Relaxed structures from a DFT study of the aqueous cleavage of the In-O bond of In(OH)2(H2O)-OGa(OH)2(H2O) (a cluster model of an oxide of In, Ga, Zn or Sn, such as IGZO or ITO) by HF; 3 further explicit waters

They can include metastable forms and fragments. Learned potentials proposed many of the starting structures.

The products' complex (1 F, 1 Ga, 15 H, 1 In and 10 O atoms, singlet), relaxed in B3LYP-D4 in a continuum of water:
28
pbc="F F F"
O -0.497 1.15 -4.74
Ga -0.569 0.652 -2.964
O -1.07 2.04 -1.807
O 1.079 -0.075 -2.466
O -1.747 -0.737 -2.541
In -0.312 -0.539 1.339
O 0.987 -2.029 2.054
O 0.469 0.939 2.896
O -1.12 -1.818 -0.298
F -1.954 -0.948 2.535
O 1.349 0.254 0.072
O -1.443 1.199 0.576
O 2.513 -0.595 3.668
H -1.25 1.709 -4.983
H -0.476 2.805 -1.85
H 1.819 0.328 -2.944
H 1.291 0.535 3.296
H 2.473 -0.911 4.583
H 0.74 1.788 2.51
H -0.513 -2.541 -0.525
H 1.277 0.104 -0.938
H 0.481 -2.718 2.511
H 2.205 -0.112 0.345
H -2.675 -0.458 -2.548
H -2.403 1.084 0.656
H -1.269 1.54 -0.379
H 2.001 -1.269 3.124
H -1.383 -1.376 -1.185
